DFT results

According to transition-state theory with Eckart tunneling on ωB97M-V//ωB97X-D3(BJ), the exchange reaction Co(CH2CHCH2)(CO)3(g) + SiCl4(g) → CoCl(CO)3(g) + SiCl3CH2CHCH2(g) (remark: not checked against measurements; needs a change of spin, so may be far slower; another path, which needs no crossing of spins, may set the rate) has a log10 of the high-pressure rate constant k∞ (cm³ molecule⁻¹ s⁻¹) on the triplet potential energy surface at T = 100 °C of -31.7, a log10 of the high-pressure rate constant k∞ (cm³ molecule⁻¹ s⁻¹) on the triplet potential energy surface at T = 200 °C of -27.8, a log10 of the high-pressure rate constant k∞ (cm³ molecule⁻¹ s⁻¹) on the triplet potential energy surface at T = 300 °C of -25.3 and a log10 of the high-pressure rate constant k∞ (cm³ molecule⁻¹ s⁻¹) on the triplet potential energy surface at T = 400 °C of -23.5. At the r2SCAN-D4/SMD//B3LYP-D4 level, the attack of NH2O⁻ on SiF3-CH2SiH3 (a cluster representing SiC or SiCO) with Si–C cleavage in water (3 further explicit waters, etchant at 1 mol/L, associative path) (remark: this method missed its lab check; the change with temperature is unreliable) shows a log10 of the reaction rate per bond in 1/s from the Eyring equation at 80 °C with 1 M etchant of -5.7.